Simulation summary

Crystal; System; Theory; Result
gaseous Zr(OtBu)2; name: bis(tert-butoxo)zirconium; ωB97X-D3(BJ); "Hirshfeld atomic charge of Zr 0.33 e; Hirshfeld charge on each tert-butoxo ligand -0.17 e"
gaseous ZrCl3(OiPr)⁺; doublet, cation of: trichloro(isopropoxo)zirconium; ωB97X-D3(BJ); "Hirshfeld atomic charge of Zr 0.76 e; q_Hirshfeld per Cl atom -0.09 e; Hirshfeld partial charge of the isopropoxo ligand 0.51 e; Zr Hirshfeld spin population 0.01; integrated spin density on each Cl atom (Hirshfeld partitioning) 0.00; Hirshfeld ρ_spin(OiPr) 0.96"